Task: estimate the HSE06 on r2SCAN geometries result for an O atom (bonded to 2 In and 1 Ga at 1.92 to 2.15 Å) in amorphous oxide of In and Ga in the atomic ratio 1:2 (quenched, defect-free, sample ID 7) (remark: such values missed their lab check; a learned potential made the glass).
Answer: ¹⁷O quadrupolar coupling constant C_Q 4.33 MHz

Q: What does DFT (r2SCAN) give for an O atom (bonded to 1 In, 1 Ga and 1 Zn; 2.98 Å from the defect) at interstitial H (charge +1; as a hydroxyl; nearest metals Zn at 2.6 Å, In at 2.6 Å, In at 2.7 Å, Zn at 2.9 Å and Ga at 3.2 Å) in amorphous InGaZnO₄ quenched at 270 K/ps (remark: such values missed their lab check; a learned potential made the glass; includes a lasting rearrangement of the glass)?
A: The ¹⁷O quadrupolar coupling constant C_Q is 3.36 MHz and the quadrupolar asymmetry parameter ηQ is 0.12.

Q: What does DFT (r2SCAN) give for an O atom (bonded to 2 Ga and 1 Zn; 3.18 Å from the defect) at an O vacancy holding two H (charge +2; as one H on metal and a hydroxyl; the missing O was bonded to 3 Ga; nearest metals Ga at 1.5 Å, Zn at 2.9 Å, Ga at 3.0 Å, Ga at 3.0 Å and Ga at 3.0 Å) in amorphous In-Ga-Zn oxide (In:Ga:Zn = 1:4:1) (remark: such values missed their lab check; a learned potential made the glass; includes a lasting rearrangement of the glass)?
A: The ¹⁷O quadrupolar coupling constant C_Q is 5.20 MHz and the quadrupolar asymmetry parameter ηQ is 0.53.

Q: What does HSE06 on r2SCAN geometries give for an O atom (bonded to 1 In and 3 Zn; 3.68 Å from the defect) at an O vacancy (charge +2; the missing O was bonded to 1 In and 3 Zn; nearest metals Zn at 2.1 Å, Zn at 2.1 Å, In at 2.5 Å, Zn at 2.8 Å and In at 3.3 Å) in amorphous oxide of In and Zn in the atomic ratio 1:3 (remark: such values missed their lab check; a learned potential made the glass)?
A: The ¹⁷O quadrupolar coupling constant C_Q is -2.67 MHz.

Task: estimate the HSE06 on r2SCAN geometries result for an O atom (bonded to 3 In and 1 Ga at 2.00 to 2.34 Å) in amorphous In-Ga-Zn oxide (In:Ga:Zn = 10:1:1) (defect-free, quenched sample 6) (remark: such values missed their lab check; a learned potential made the glass).
Answer: ¹⁷O quadrupolar coupling constant C_Q -2.90 MHz

Task: estimate the HSE06 on r2SCAN geometries result for an O atom (neighbours Zn at 2.05 Å (which has 4 O), In at 2.09 Å (5 O), In at 2.22 Å (6 O), In at 2.22 Å (6 O); 3.5 Å from the defect) at an O vacancy holding one H (charge -1; as H on metal; the missing O was bonded to 2 In and 1 Zn; nearest metals In at 1.4 Å, In at 2.0 Å, Zn at 3.1 Å, Zn at 3.2 Å and In at 3.7 Å) in amorphous oxide of In and Zn in the atomic ratio 2:1 (remark: such values missed their lab check; a learned potential made the glass; metals trap two of the electrons, and in HSE06 such forms are almost never as stable as charge +1; includes a lasting rearrangement of the glass).
Answer: ¹⁷O quadrupolar coupling constant C_Q -2.44 MHz and quadrupolar asymmetry parameter ηQ 0.63

Task: estimate the DFT (r2SCAN) result for an O atom (bonded to 2 In and 2 Ga; 3.39 Å from the defect) at interstitial H (charge -1; as a hydroxyl; nearest metals Ga at 2.5 Å, Ga at 2.5 Å, Ga at 2.6 Å, Ga at 2.6 Å and Ga at 2.9 Å) in amorphous oxide of In and Ga in the atomic ratio 1:5 (remark: such values missed their lab check; a learned potential made the glass; metals trap two of the electrons, and in HSE06 such forms are almost never as stable as charge +1; includes a lasting rearrangement of the glass).
Answer: ¹⁷O quadrupolar coupling constant C_Q -2.78 MHz and quadrupolar asymmetry parameter ηQ 0.80

Task: estimate the LAK on r2SCAN geometries result for an O atom (bonded to 4 Zn; 2.55 Å from the defect) at an O vacancy holding two H (charge 0; as two H on metals; the missing O was bonded to 4 Zn; nearest metals Zn at 1.6 Å, Zn at 1.8 Å, Zn at 2.3 Å, Zn at 2.6 Å and Zn at 3.4 Å) in amorphous oxide of Ga and Zn in the atomic ratio 1:2 (remark: such values missed their lab check; a learned potential made the glass).
Answer: ¹⁷O quadrupolar coupling constant C_Q -2.82 MHz

Task: estimate the HSE06 on r2SCAN geometries result for an O atom (bonded to 1 In, 1 Ga and 1 Zn at 1.79 to 2.05 Å) in amorphous mixed oxide of indium, gallium and zinc in the atomic proportions 5:1:6 (quenched, defect-free, sample ID 6) (remark: such values missed their lab check; a learned potential made the glass).
Answer: ¹⁷O quadrupolar coupling constant C_Q 5.28 MHz

Q: What does HSE06 on r2SCAN geometries give for an O atom (bonded to 4 In at 2.09 to 2.26 Å) in amorphous oxide of In and Ga in the atomic ratio 3:1 (quenched, defect-free, sample ID 5) (remark: such values missed their lab check; a learned potential made the glass)?
A: The ¹⁷O quadrupolar coupling constant C_Q is -1.77 MHz.

Task: estimate the HSE06 on r2SCAN geometries result for an O atom (bonded to 1 In, 1 Ga and 1 Zn at 1.82 to 2.31 Å) in amorphous mixed oxide of indium, gallium and zinc in the atomic proportions 3:2:1 (quenched, defect-free, sample ID 5) (remark: such values missed their lab check; a learned potential made the glass).
Answer: ¹⁷O quadrupolar coupling constant C_Q 4.22 MHz

Task: estimate the HSE06 on r2SCAN geometries result for an O atom (bonded to 3 Ga; 2.48 Å from the defect) at an O vacancy holding one H (charge -1; as H on metal; the missing O was bonded to 3 Ga; nearest metals Ga at 2.0 Å, Ga at 2.0 Å, Ga at 2.6 Å, Ga at 2.7 Å and Ga at 3.0 Å) in am-Ga₂O₃ (remark: such values missed their lab check; a learned potential made the glass; metals trap two of the electrons).
Answer: ¹⁷O quadrupolar coupling constant C_Q 4.84 MHz

Q: What does HSE06 on r2SCAN geometries give for an O atom (bonded to 3 Ga at 1.89 to 1.92 Å) in amorphous oxide of In and Ga in the atomic ratio 1:1 (quenched, defect-free, sample ID 7) (remark: such values missed their lab check; a learned potential made the glass)?
A: The ¹⁷O quadrupolar coupling constant C_Q is 6.48 MHz.

Q: What does DFT (r2SCAN) give for an O atom (bonded to 3 Ga; 3.38 Å from the defect) at an O vacancy with two H 3.4 and 5.8 Å away (charge +2; as one H on metal and a hydroxyl; the missing O was bonded to 2 Ga and 1 Zn; the metals nearest to the vacant site are Ga at 1.7 Å, Ga at 2.0 Å, Zn at 2.2 Å, Ga at 3.3 Å and Zn at 3.4 Å) in amorphous Ga-Zn oxide (Ga:Zn = 2:1) (remark: such values missed their lab check; a learned potential made the glass; includes a lasting rearrangement of the glass)?
A: The ¹⁷O quadrupolar coupling constant C_Q is 5.76 MHz and the quadrupolar asymmetry parameter ηQ is 0.29.

Task: estimate the DFT (r2SCAN) result for an O atom (bonded to 5 In; to 3 In without the defect; 3.09 Å from the defect) at interstitial H (charge -1; as a hydroxyl; nearest metals In at 2.4 Å, In at 2.5 Å, In at 2.7 Å, In at 2.9 Å and In at 2.9 Å) in amorphous In2O3 (remark: such values missed their lab check; a learned potential made the glass; it may ionize in a larger cell; metals trap two of the electrons, and in HSE06 such forms are almost never as stable as charge +1; includes a lasting rearrangement of the glass).
Answer: ¹⁷O quadrupolar coupling constant C_Q -1.42 MHz and quadrupolar asymmetry parameter ηQ 0.68

Task: estimate the DFT (r2SCAN) result for an O atom (bonded to 1 Ga and 3 Zn at 1.89 to 2.12 Å) in amorphous mixed oxide of indium, gallium and zinc in the atomic proportions 1:3:6 (quenched, defect-free, sample ID 8) (remark: such values missed their lab check; a learned potential made the glass; the sign means little, as η is near 1).
Answer: ¹⁷O quadrupolar coupling constant C_Q 3.54 MHz and quadrupolar asymmetry parameter ηQ 0.90